1. CdZn₃S₃Te [Cm], +1.5% uniaxial strain along [100]: HSE06 calculated smallest direct gap 1.153 eV, energy relative to the unstrained cell 1.122 meV/atom, uniaxial stress, positive in tension 1.035 GPa